Calculations on C$_{2}$Nb in No. 194 with HSE06 hybrid DFT yield a formation energy of 0.77 eV/atom.